Calculated properties

Cu(111) (bare) versus SiOCH, represented by methylated amorphous SiO2 with 2.8 Si–CH3 and 1.4 OH per nm², initial uptake of RuO4 after the inhibitor butanoic acid (100 Pa; a layer with a one-molecule gap in each cell wherever it stays, which leaves SiOCH with none), precursor at 10 Pa; transition-state theory on r2SCAN+rVV10 (no better than guessing on published processes) (remark: this method missed its lab check on sticking probabilities; first steps on ideal surfaces, not a film's selectivity; one patch of a glass that a learned potential made; the slab may have a lower form; this approach missed its lab check on selectivity; uptake on Cu(111) is rough; uptake on SiOCH may be too low); log10[uptake rate on Cu(111) / uptake rate on SiOCH] at 150 °C: 13.2; log10[uptake rate on Cu(111) / uptake rate on SiOCH] at 250 °C: 11.5; log10[uptake rate on Cu(111) / uptake rate on SiOCH] at 350 °C: 10.2